Computed values

aluminum vacancy on a D022-structured Al3V surface with (101) orientation and an outermost Al layer, lowest-energy termination, no surface reconstruction
functional: r2SCAN
remark: this method missed its lab check on pure metals' adatoms; a lower form of the defect may exist; uses lower magnetic states in which it wasn't relaxed; this ideal face wouldn't be stable in equilibrium
hopping barrier along [010]: 0.62 eV
diffusion activation energy Q = E_f + E_m along [010], stoichiometric crystal at 300 °C: 0.94 eV
E_m⊥, migration barrier perpendicular to the [010] direction: 0.93 eV
Arrhenius activation energy for diffusion (formation + migration) at right angles to [010], stoichiometric material at 300 °C: 1.25 eV

post-reaction complex of the abstraction RhCl(PF3)2 + SiH3 → Rh(PF3)2 + SiH3Cl in the gas phase, total electron spin 1/2
functional: ωB97X-D3(BJ)
scissile Rh–Cl bond distance: 3.89 Å
bond order (Mayer) of the Rh–Cl bond broken on going from reactants to products: 0.03
Si–Cl distance (bond formed in the reaction): 2.04 Å
Mayer bond order for the silicon–chlorine bond established in the course of the reaction: 1.18

β-Si3N4(0001) (OH: 6.0 nm⁻², NH: 6.0 nm⁻²), etch step (*N)2(*NH)SiF + HF(g) + HF(g) → (*N)(*NH)SiF2 + *NH + HF(g) (HF breaking the Si-N back bond (to *N), with a second HF as the proton's relay), 1.50 nm² slab model
functional: RPBE//r2SCAN+rVV10
remark: not checked against measurements; the surface is metastable, as it has a lower form
pre-reaction coadsorption energy of the two molecules (negative values indicate binding): -0.19 eV
energy of reaction for infinitely separated reactants and products: 0.72 eV
energy of the separated products relative to the separated reactants for the best site found: 0.12 eV
final-state energy relative to the separated reactants (products still adsorbed): 0.68 eV

zirconium disilicide (ZrSi2) (#63), zirconium-on-silicon-site plus silicon monovacancy pair
functional: r2SCAN
remark: not checked against measurements; a lower path may exist
saddle-point volume minus initial-state volume for a jump along b: 1.4 Å^3
Vineyard prefactor for migration along b: 9.9 THz
unstable-mode frequency (magnitude) at the saddle point for diffusion along the b axis: 1.9 THz

t-HfO2:Al (P42/nmc) with 6.25% Al on the cation sublattice and 1.56% charge-compensating V_O on the O sublattice, epitaxial constraint: polar phase (001), biaxial strain -3%, orientation of lowest energy for this phase, 1 SQS, Hf30Al2O63
functional: PBEsol
remark: not checked against measurements; the tetragonal cell is distorted, and is tetragonal only on average
shortest pseudocubic lattice parameter: 4.848 Å
pseudocubic lattice parameter b_pc, with a_pc ≤ b_pc ≤ c_pc: 5.062 Å
longest pseudocubic lattice constant: 5.230 Å

gaseous Ni(C2H4)(CO)2, name: dicarbonyl(ethylene)nickel
functional: B2GP-PLYP-D3(BJ)//ωB97X-D3(BJ)
remark: not checked against measurements
EA (vertical): -0.05 eV
electron affinity (adiabatic): 0.12 eV
anion VDE: 0.22 eV

reaction Co(tmeda)* → Co(CH3N(CH3)CH2CHN(CH3)CH3)* + H* on Si-terminated CoSi2(111), tmeda: tetramethylethylenediamine
functional: harmonic transition-state theory on rev-vdW-DF2
remark: this method missed its lab check on barriers; the barrier may be too low, as DFT didn't follow the whole path
log10 of the forward rate constant in s⁻¹ at 200 °C: 5.3
log10 of the forward rate constant in s⁻¹ at 300 °C: 6.7
log10 of the forward rate constant in s⁻¹ at 400 °C: 7.7
log10 of the reverse rate coefficient in s⁻¹ per surface site at 300 °C, for unit coverages of the reacting species: 4.9

zinc-blende InP (F-43m), Ta on In's site, neutral, 2 unpaired electrons, 1e20 defects/cm³
functional: PBEsol (partly with r2SCAN force constants) + T-matrix and Boltzmann transport
remark: the same calculation in r2SCAN missed its lab check; leaves out scattering by the defect's spin or reorientation; from a small supercell, whose images affect the defect strongly
LTC at 300 K with the defect modelled solely by its mass difference ΔM: 29.1 W/m-K
lattice thermal conductivity κ_L at 300 K including only the force-constant perturbation of the defect: 30.2 W/m-K

hcp Ru(10-10) with one adsorbed C atom per cell, cut with its top layer 0.78 Å above the next, 92 Å² surface cell
functional: PBEsol + Boltzmann transport
remark: the same calculation in r2SCAN missed its lab check
drift-momentum loss fraction 1 − p on electron scattering (specular = 0): 0.693
resistivity increase due to surface scattering times film thickness, per surface, for thick films, averaged over the direction of current flow: 4.70 μΩ cm nm
(ρ_film − ρ_0)·t/2 for a thick film with two identical surfaces, j ∥ [1-210]: 5.82 μΩ cm nm
(ρ_film − ρ_0)·t/2 for a thick film with two identical surfaces, j ∥ [0001]: 3.57 μΩ cm nm
defect cross-section for diffuse scattering: 22.9 Å²
defect-induced increase in the resistivity-thickness product, scaled to a defect density of 1 nm⁻²: 1.56 μΩ cm nm

surface reaction cyclo[CH2CH2CH2CH2CH2CH]* → cyclo[CH2CH2CH2CH2CHCH]* + H* over the Al-terminated (110) plane of Al3Ti
functional: RPBE//rev-vdW-DF2
remark: not checked against measurements
energy change of the surface reaction, each species adsorbed on its own: 0.39 eV

the aqueous conversion of [Ru(C5H10NO2S)(H2O)3]²⁺ (octahedral, doublet, ligand bound by 1 amine N, 1 carboxyl O and 1 thioether S) to [Ru(C5H11NO2S)(OH)(H2O)3]²⁺ (octahedral, doublet, ligand bound by 1 amine N and 1 thioether S, protonated at carboxyl O), balanced by liquid water; ligand, in any protonation state: L-methioninate
functional: PBE0-D3(BJ)/SMD//B3LYP-D4 with no outer waters
remark: not checked against measurements
ΔG⦵ at 25 °C: 32.8 kJ mol⁻¹

amorphous InGaZnO4 of low density (5.24 g/cm³), O atom (bonded to 3 In; 3.08 Å from the defect) at interstitial H (charge -1; as H on metal; nearest metals In at 1.8 Å, Zn at 2.0 Å, Zn at 2.4 Å, Zn at 2.5 Å and In at 3.2 Å)
functional: HSE06 on r2SCAN geometries
remark: such values missed their lab check; a learned potential made the glass; usually not the lowest form at this charge
¹⁷O quadrupole coupling C_Q (eQV_zz/h): 5.51 MHz

1L-GeS in the SnS-type phase, zigzag strain: -2%, armchair axis: fixed, ions relaxed, initial structure: polar
functional: HSE06 on r2SCAN+rVV10 geometries
remark: not checked against measurements
calculated band gap: 2.33 eV

nickel disilicide (NiSi2) (#225), Sn replacing Ni
functional: PBEsol
remark: not checked against measurements
defect relaxation volume: 26.2 Å^3
rate of change of formation energy with (001) in-plane biaxial tensile strain: -150 meV/%
formation energy change per unit tensile strain under [100] uniaxial stress: -44 meV/%

the transition state of the gas-phase reaction Hf(MeCp)2(CH3)2 + HOSiH2OSiH2OH → Hf(OSiH2OSiH2OH)(MeCp)(CH3)2 + MeCpH, singlet path, step 2 of 2; path: direct proton transfer from the second OH; second reactant: a molecular model of a pair of neighbouring silanols; surface modeled: silica; MeCpH: 1-methylcyclopentadiene
functional: ωB97X-D3(BJ)
scissile Hf–C bond distance: 4.30 Å
bond order (Mayer) of the Hf–C bond broken on going from reactants to products: 0.00
H-O distance (shorter bond that the reaction breaks): 1.26 Å
H-O Mayer bond order (shorter bond that the reaction breaks): 0.38
H-O distance (longer bond that the reaction breaks): 2.70 Å
H-O Mayer bond order (longer bond that the reaction breaks): 0.00

the aqueous cleavage of the Si-O bond of Si(OH)3-OSn(OH)3 (a cluster model of a silicate of Sn) by water, 3 further explicit waters, in pure water, associative path
functional: r2SCAN-D4/SMD//B3LYP-D4
remark: this method missed its lab check; the change with temperature is unreliable; the metal has fewer neighbors than in many solids, so may react far more easily than its film; the metal may hold too few waters; forms with a further bridge, which can be much lower, were left out
log10(k_Eyring/s⁻¹) per bond at 80 °C in pure water: 3.6
log10(k_Eyring/s⁻¹) per bond at 160 °C in pure water: 5.2

isolated neutral He–Ru diatomic system, positive sign corresponds to δ+ on Ru, lowest electronic state obtained
functional: scalar-relativistic r2SCAN
dipole moment with the atoms 0.3 Å apart: 0.76 D
dipole moment with the atoms 0.35 Å apart: 0.88 D
dipole moment with the atoms 0.4 Å apart: 0.98 D
dipole moment with the atoms 0.45 Å apart: 1.06 D
dipole moment with the atoms 0.5 Å apart: 1.13 D
dipole moment with the atoms 0.6 Å apart: 1.23 D

amorphous oxide with a metal composition of In:Ga:Zn = 1:1:2, In atom (bonded to 6 O; 3.53 Å from the defect) at interstitial H (charge -1; as a hydroxyl; nearest metals Ga at 2.3 Å, Zn at 2.4 Å, Zn at 2.5 Å, Ga at 2.6 Å and In at 2.8 Å)
functional: r2SCAN
remark: not checked against measurements; a learned potential made the glass; metals trap two of the electrons, and in HSE06 such forms are almost never as stable as charge +1; includes a lasting rearrangement of the glass; without the cell's charged background, about 0.2 eV higher per unit of positive charge; with the core hole its sign may differ
In 1s XPS binding energy shift (initial-state approximation) referenced to the mean of all In sites in the defect-free film: 0.21 eV
initial-state In 1s core-level shift (CLS) from the same atom's binding energy in the pristine structure: -0.03 eV

Sn(NMe2)4 adsorbed on bare α-quartz SiO2(0001), closed by siloxane bridges, coverage 0.70 per nm², intact
functional: r2SCAN+rVV10
closest nonbonded contact between adsorbate H and surface O: 2.51 Å
largest change in d(Sn–N) from the free to the adsorbed molecule: 0.013 Å
largest change in d(C–H) from the free to the adsorbed molecule: -0.012 Å

Pca2₁ ZrO2 with 3.12% Mg on cation sites, compensated by vacancies on 1.56% of O sites, (001)-oriented film, ε = +1% (biaxial), one Zr31MgO63 special quasirandom structure, monodomain, x1 along the long cell axis, x3 along P referenced to fluorite
functional: LDA
remark: not checked against measurements
d33,f along the film normal: -5.36 pm/V

C2H2_ads on molybdenum (321)
functional: detailed balance with unit sticking on r2SCAN+rVV10//rev-vdW-DF2
remark: the same calculation in rev-vdW-DF2 missed its lab check on binding energies
common logarithm of the desorption rate coefficient k_des in s⁻¹ at 200 °C: -27.1
common logarithm of the desorption rate coefficient k_des in s⁻¹ at 300 °C: -19.4
common logarithm of the desorption rate coefficient k_des in s⁻¹ at 400 °C: -14.0

NiAs-type PtSb (#194), r2SCAN-relaxed structure
functional: HSE06
v_F (Fermi-surface average): 10.6 ×10⁵ m/s

the reactant complex of the gas-phase insertion IrH(CO)4 + SiH2 → Ir(SiH3)(CO)4, singlet
functional: ωB97X-D3(BJ)
S − ΣS(free reactants) at 298 K, 1 bar: -147.4 J/(mol K)
q_Hirshfeld (first reactant fragment): 0.39 e

a Si dangling bond (backed by two Si and one O) near the interface of SiO2 on Si0.75Ge0.25(001) strained to Si, 0.7 Å into the Si0.75Ge0.25 from interface 2, total charge 0, reaction: Si• + HF → Si-F + H
functional: r2SCAN
remark: one path at one site in one model; the released atom ends up bonded, not free; not checked against measurements
E_TS − E_IS: 0.78 eV
reverse activation energy: 1.69 eV
reaction energy ΔE_r (E_FS − E_IS): -0.92 eV